Calculated properties

Calculations on Fd-3m diamond containing 1.4×10²¹ cm⁻³ of substitutional B (0.781% of all C sites) (regularly spaced neutral dopants, constrained to the pristine r2SCAN cell, no SO coupling) with DFT-r2SCAN (remark: not checked against measurements) yield an E_VBM − E_F (pristine host, rigid bands, equal hole concentration) of 0.342 eV and a D(E_F) for rigid bands of the pure host at matched hole density of 6.2e+21 per eV per cm³.